Computed values

SCAN+rVV10 gives B substituting for N in Hf2InN (R-3m) (1 in 7) (remark: doubtful: it includes the strain energy of another functional's geometry) an energy of substitution of 1.76 eV.
HSE06 predicts that Cd replacing Au (Cd_Au) in CuAu (R-3m) (1 in 16) has an energy of substitution of -0.18 eV.
PET-OMat-S (machine-learned potential) predicts that As substituting for Se in a sheet of Th2S2SeH2 (1 in 4) has an energy of substitution of 1.50 eV.
r2SCAN gives Mn replacing Pd (Mn_Pd) (next to 1 Bi, 7 Pd and 3 Se) in BiPd4Se (C2/m) (1 in 16) an energy of substitution of -0.41 eV.
HSE06 predicts that P replacing S (P_S) (site 1 of 2) in Zn3S2Se (P63mc) (1 in 16) (remark: doubtful: it includes the strain energy of another functional's geometry) has an energy of substitution of 2.82 eV.
r2SCAN predicts that Ta replacing Ti (Ta_Ti) in Ga2Nb2Ti (P4/mbm) (1 in 6) has an energy of substitution of -0.06 eV.
rVV10 gives Mg replacing In (Mg_In) in Bi2Te3-type indium sesquitelluride (1 in 14) an energy of substitution of -0.65 eV.
r2SCAN+rVV10 predicts that Sb substituting for Te (next to 3 Cd and 1 Zn) in CdZn4Se2Te3 (Cm) (1 in 9) (remark: doubtful: it includes the strain energy of another functional's geometry) has an energy of substitution of 1.49 eV.
r2SCAN predicts that Os replacing Fe (Os_Fe) in CuAl2-type iron digermanide (1 in 8) (remark: doubtful) has an energy of substitution of -0.15 eV.
HSE06+D3(BJ) gives Ga replacing As (Ga_As) (site 1 of 2) in monoclinic diarsenic triselenide (1 in 16) (remark: doubtful: it includes the strain energy of another functional's geometry) an energy of substitution of -0.38 eV.
PBEsol predicts that Ga replacing Al (Ga_Al) in Al2Pd4YLa (P-6m2) (1 in 8) has an energy of substitution of 0.14 eV.
r2SCAN gives Cl substituting for F (next to 1 Co) in BiCo2F9 (P321) (1 in 27) (remark: not the ground state; doubtful: the cells may differ in a second way, such as a distortion that only some of them made, so their differences needn't come from the stated change) an energy of substitution of 1.08 eV.